Crystal; Space group; Case; observed; Functional; Remark; Result
ordered Ba₀.₅Sr₁.₅CoPdN; Fmmm, no. 69; biaxially strained by +1% in the (010) plane, cell otherwise fixed; -; r2SCAN+SOC; -; "density of states within about 0.2 eV of the Fermi energy 0.410 states/eV per atom; ΔE vs. the undeformed cell 2.762 meV/atom; direction-averaged in-plane stress σ_ip (positive for tension) 2.090 GPa"
CdSc₄Zr; P4/mmm, no. 123; -; -; vdW-DF2; -; density of states within about 0.4 eV of the Fermi energy 1.535 states/eV per atom
Cu2GeS3; Cmc21; -; -; MGGAC; doubtful; hole effective mass (harmonic mean over directions) 0.531 m0
In3Ga4PAs6; Cm; -; -; r2SCAN; -; "lattice parameter a 17.99 Å; unit-cell parameter b 4.115 Å; c-axis length 10.08 Å; calculated density 5.298 g/cm3; mean nearest-neighbor separation 2.471 Å; β angle of the conventional unit cell 112.1 °"
LaRh2B2P; I4/mmm; -; -; r2SCAN-L; -; cell volume per atom 15 A^3/atom
Ti₃Au₂Ga; P4/mmm, no. 123; -; -; PBEsol; -; cell volume per atom 16 A^3/atom
Cd5Cu; P-3m1; on the lattice of Ag5Cu; -; r2SCAN; -; "mean nearest-neighbor separation 2.745 Å; mean bond length between the Cd site and its 12 nearest neighbours 2.874 Å"
anatase titania; -; shear strain of +1.5% between the [001] and [100] directions; unstrained TiO2 (anatase, I41/amd): static permittivity 31 (298 K, at 1 MHz); PBEsol; doubtful: the differences between the cells may be largely numerical noise or rounding; static dielectric constant κ 50
RbIF₆; R3̄m, no. 166; -; -; r2SCAN+D3(BJ)-ATM; -; hole effective mass (harmonic mean over directions) 3.430 m0
ZrMoS₄; Pmmn, no. 59; -; -; PBEsol+DMFT; -; "largest long-lived d-shell local moment in the paramagnetic state 0.332 Bohr magnetons; instantaneous d-shell moment (maximum over sites) 1.776 Bohr magnetons; m*/m_band 1.151"
LiICl2; P63/mmc; -; -; PBEsol; doubtful; "average ε_∞ 4.074; directionally averaged long-wavelength refractive index 2.018"
HfNbCu₂Si₄; P4mm, no. 99; -; -; r2SCAN+SOC; -; cell volume per atom 14 A^3/atom
Zr₃AgZn₂; P4/mmm, no. 123; -; -; r2SCAN; "doubtful: it relaxed to a cell whose proportions differ from the given one's by over 8%; without LO-TO splitting"; highest optical phonon frequency at Γ 186 cm⁻¹
RhPtAl2; Pmmm; -; -; optB88-vdW; -; "density of states within about 0.2 eV of the Fermi energy 0.303 states/eV per atom; average band velocity magnitude at E_F 7.354 10⁵ m/s"
K2SiH6; Fm-3m; -; -; LDA; -; cell volume per atom 12 A^3/atom
Ta₂NbV₃C₃; P3m1, no. 156; -; -; HSE06; -; calculated band gap E_g 0.0 eV